Simulation summary

At the r2SCAN meta-GGA level, decohesion at a (111) layer of aluminum atoms substituting for copper in Cu in Fm-3m, No. 225 (4.52 Al atoms/nm² (1 per 4 primitive in-plane cells), charge-neutral supercell, cleavage plane between atomic layers 2.06 Å apart, Al in the crystal prior to cleavage) (remark: estimated from the stress that remains) shows an expansion perpendicular to the sheet of 0.04 Å.